DFT results

PBEsol on rescaled r²SCAN geometries gives the Al-B pair (Al on Mo's site and interstitial B) in Mo (Im-3m) (108-site supercell, 1.96 Å apart, sharing 4 host neighbours, B beside 5 Mo) (remark: not checked against measurements; too high if a lone guest has a lower form; the interaction reaches far, so further shells and periodic images may matter) a binding energy of the complex (positive if association is favoured) of 0.329 eV.